First-principles data

## CoNi4Cu [P4/mmm]
EAM (force field) results
shear modulus (Hill average): 78.88 GPa
Young's modulus (Hill average): 204.8 GPa
elastic constant C11: 299.5 GPa
elastic constant C12: 69.06 GPa
elastic constant C13: 139.2 GPa
elastic constant C33: 226.0 GPa

## NiZn5 [Amm2]
SevenNet-l3i5 (machine-learned potential) results
shear modulus (Hill average): 20.68 GPa
Young's modulus (Hill average): 58.11 GPa
Poisson's ratio (Hill average): 0.405
longitudinal speed of sound in a polycrystal: 4.071 km/s
transverse speed of sound in a polycrystal: 1.628 km/s
elastic Debye temperature: 229.6 K

## AuSnSb2 [Cmmm]
PET-OMat-S (machine-learned potential) results
shear modulus (Hill average): 12.39 GPa
Young's modulus (Hill average): 34.52 GPa
Poisson's ratio (Hill average): 0.393
longitudinal speed of sound in a polycrystal: 2.845 km/s
transverse speed of sound in a polycrystal: 1.193 km/s
elastic Debye temperature: 134.4 K

## Li3AcAsP [C2/m]
PET-OMat-S (machine-learned potential) results
shear modulus (Hill average): 37.21 GPa
Young's modulus (Hill average): 89.88 GPa
highest zone-centre vibration of the computed cell: 410.6 cm⁻¹
energy of mixing from Li3AcP2 and Li3AcAs2 in the P-3m1 structure: 2.442 meV/atom
Poisson's ratio (Hill average): 0.208
longitudinal speed of sound in a polycrystal: 4.515 km/s

## Ag8Sn [I4/mmm]
SevenNet-l3i5 (machine-learned potential) results
shear modulus (Hill average): 14.19 GPa
Young's modulus (Hill average): 40.28 GPa
elastic constant C11: 103.9 GPa
elastic constant C12: 69.55 GPa
elastic constant C13: 75.09 GPa
elastic constant C33: 99.87 GPa

## BaMg2Au [Cmcm]
PET-OMAD-S (machine-learned potential) results
shear modulus (Hill average): 15.01 GPa
Young's modulus (Hill average): 38.95 GPa
Poisson's ratio (Hill average): 0.297
longitudinal speed of sound in a polycrystal: 2.982 km/s
transverse speed of sound in a polycrystal: 1.602 km/s
elastic Debye temperature: 177.2 K

## Hf2SeTe3 [P-3m1]
rev-vdW-DF2 results
shear modulus (Hill average): 20.12 GPa
Young's modulus (Hill average): 48.11 GPa
elastic constant C11: 84.51 GPa
elastic constant C12: 15.69 GPa
elastic constant C13: 8.32 GPa
elastic constant C33: 31.48 GPa

## CuClI [P-1]
SevenNet-0 (machine-learned potential) results
shear modulus (Hill average): 3.48 GPa
Young's modulus (Hill average): 9.05 GPa
Poisson's ratio (Hill average): 0.301
longitudinal speed of sound in a polycrystal: 1.738 km/s
transverse speed of sound in a polycrystal: 0.927 km/s
elastic Debye temperature: 98.25 K